CuLa3O2S3 [Pnma, no. 62]
functional: r2SCAN
r2SCAN gap without the coupling: 1.23 eV

SrLaAu [Cmcm]
functional: r2SCAN
shear modulus: 14.6 GPa
Young's modulus: 38.0 GPa
Poisson ratio: 0.30
density: 7.34 g/cm³
hydrostatic bulk modulus: 31.2 GPa
universal anisotropy index: 0.43